Calculated properties

Ba2As2O7 in Imma was studied in r2SCAN+D3(BJ), where its mean electron effective mass equals 0.33 m_e. Ra3Sr2CaSe3Te3 in Cm, No. 8 was studied in r2SCAN+D3(BJ)-ATM (remark: doubtful), where its mean electron effective mass equals 0.41 m_e. Al5PBi2Sb2 in Imm2, No. 44 was studied in TPSS, where its mean electron effective mass equals 0.09 m_e. Within N12, Sr2Sb2O5 in C2/m, No. 12 (remark: doubtful) is found to have a mean electron effective mass of 1.53 m_e.